Computed values

Q: What does r²SCAN give for HfMnZn2 (R-3m)?
A: The enthalpy of formation is -0.23 eV per atom.

Task: estimate the r2SCAN+U result for Cu3MgSi4O12 (P21).
Answer: mean atomic volume 10.7 Å³/atom